Within PET-MAD-S 1.6 (machine-learned potential), lanthanum diarsenide(001) surface (space group P21/c) (15.2 Å film) is found to have a γ_surf of 1.0 J m-2.
Hf3AlN (space group Cmcm) was studied in LAK, where its N(E) within ~0.4 eV of EF equals 0.438 states/eV per atom.
Within DFT-r2SCAN, the (110) surface of HfFePtAl (space group F-43m) (4.4 Å film) is found to have an average nearest-neighbor distance of 2.608 angstrom, a slab thickness between the outermost nuclei of 2.373 angstrom and a shortest interatomic distance of 2.600 angstrom.
Within DFT (LDA), chromium incorporated on the titanium sublattice in half-Heusler TiPtGe (12.5% Cr) is found to have a M_tot per cell of 2 Bohr magnetons and a largest local spin magnetic moment μ_spin of 2.279 Bohr magnetons.